First-principles data

* La2Pd6Al (R-3m), (0001) surface plane, 11.6 Å slab: HSE06 (remark: doubtful: it includes the strain energy of another functional's geometry) surface energy 0.9 J/m²
* Rb2Li4SbBi (Pmm2), neutral vacant Rb site (Va_Rb) (site 2 of 2), periodic cell with 32 atoms: HSE06 calculated widest gap near the Fermi level 1.138 eV, calculated gap between filled and empty levels 0.000 eV
* stannite-type Cu2HgSnSe4, Pt incorporated on the Sn sublattice (Pt_Sn), sublattice concentration 1/4: MACE-MPA-0 (machine-learned potential) substitution energy 1.3 eV
* Rh5CuAl6 (Immm), (001) surface plane, 12.8 Å slab: r2SCAN surface energy 1.7 J/m²
* ordered Ta0.75Nb0.25W2 (P3m1), Zr incorporated on the Ta sublattice (Zr_Ta) (next to 3 Nb and 5 W), sublattice concentration 1/12: PBEsol substitution energy 0.6 eV
* Cd3Zn5S4Se4 (P3m1), neutral Cd vacancy (site 2 of 3), 48-atom cell, from the pure elements: PBEsol defect formation energy 2.6 eV
* Co2Pt (C2/m): HSEsol calculated band gap 0.0 eV
* TiSnS2Se2 (P-3m1), neutral vacant Ti site (Va_Ti), supercell size: 54 atoms, reference: pure elements: rVV10 defect formation energy 5.9 eV
* Rb4Hg2O (C2/m): HSE06 (remark: doubtful: it includes the strain energy of another functional's geometry) energy of formation -0.5 eV per atom
* Pt3Au2Cu4 (C2/m), (100) surface plane, 8.0 Å slab: rev-vdW-DF2 (remark: doubtful: it includes the strain energy of another functional's geometry) surface energy 1.9 J/m²
* ScCoPdAl (F-43m), (110) surface plane, 4.3 Å slab: PBEsol net moment 0.0 μB per atom
* Pb2Sn2SeS2Te (Amm2): LDA (remark: doubtful: it includes the strain energy of another functional's geometry) energy of mixing from Pb2Sn2S3Te and Pb2Sn2Se3Te in the Amm2 structure 4.984 meV/atom
* La6Bi2AsTe3 (P-1), neutral vacant Te site (Va_Te) (site 1 of 2), supercell size: 36 atoms, reference: pure elements: HSE06 (remark: doubtful: it includes the strain energy of another functional's geometry) defect formation energy 4.4 eV
* HfNbCSn (P63mc), (11-20) surface plane, 8.1 Å slab: PBEsol calculated band gap 0.0 eV
* Ni2CuSb (Fm-3m), neutral Cu vacancy, 32-atom cell, from the pure elements: r2SCAN defect formation energy 0.1 eV
* Ta3W5 (Im-3m): PET-MAD-S 1.6 (machine-learned potential) volume 17 Å³ per atom
* Ag2CuVTe4 (P-42m), neutral Cu on the Ag site (Cu_Ag), supercell size: 32 atoms, reference: pure elements: LDA (remark: doubtful: it includes the strain energy of another functional's geometry) defect formation energy 0.1 eV
* La3Ir2PtSn3 (P31m): r2SCAN lattice constant a 7.569 Å, lattice constant c 4.223 Å
* Mn3Al3SiGe2 (Fmm2): PBEsol volume 12 Å³ per atom
* Sc2Zr2BiAs (I4mm), Pb substituting for Bi, 1 in 5: r2SCAN+SOC (remark: doubtful: it includes the strain energy of another functional's geometry) substitution energy 0.2 eV
* Ga4TeSeS2, Sb incorporated on the Se sublattice (Sb_Se) in a sheet, sublattice concentration 1/4: r2SCAN (remark: doubtful) electron affinity 5.2 eV
* ordered Sr0.5Ca0.5Ga2 (F-43m): v2-sregTM density of states within about 0.4 eV of the Fermi level 0.459 states/eV per atom
* KGdPdO3 (C2/m), (100) surface, 12.5 Å film: r2SCAN net moment 1.2 μB per atom
* Mo2VReTe8 (Pmm2), Br incorporated on the Te sublattice (Br_Te) (next to 2 Mo and 1 Re), 12.5% Br substitution: r2SCAN+rVV10 lattice constant a 3.488 Å, lattice constant b 14.12 Å, lattice constant c 6.178 Å, mean distance from the doped site to its 3 nearest neighbours 2.643 Å, change in volume per atom -1.083 %